DFT results

Ba2 O6 Sn1 Ti1 in Amm2 by PBEsol => volume per atom 14 Å³/atom